Computed values

- HfPdSi in Pnma: r2SCAN number of electrons in occupied 5d states per Hf atom 3.1, centroid of the occupied Hf 5d PDOS (EF = 0) -2.67 eV, number of electrons in occupied 4d states per Pd atom 9.2, centroid of the occupied Pd 4d PDOS (EF = 0) -4.21 eV, number of electrons in occupied 3p states per Si atom 3.1, centroid of the occupied Si 3p PDOS (EF = 0) -3.61 eV